Q: What does GGA-PBEsol give for a (001)-oriented film of AlPd (t ≈ 7 Å, outermost Al atoms replaced with Ge)?
A: The work function is 4.53 eV.

Q: What does GGA-PBEsol give for Pb substituting for Al (site 1 of 3) in MoAl5 (P6322) (1 in 30)?
A: The density of states within about 0.4 eV of the Fermi level is 0.212 states/eV per atom.

Q: What does GGA-PBEsol give for Te substituting for Se (6-fold site) in Bi2Se (P-3m1) (1 in 12)?
A: The density of states within about 0.4 eV of the Fermi level is 0.534 states/eV per atom.

Q: What does GGA-PBE give for the C40 Si2W(0001) surface (6.6 Å slab)?
A: The work function is 4.40 eV.
Experiment gives Si2W (I4/mmm) a work function of 4.7 eV (300 K).